Calculated properties

Within PBEsol+D3, ordered GaAs$_{0.2}$Sb$_{0.8}$ (I-4, no. 82) is found to have a V/N of 27.3 Å^3/atom.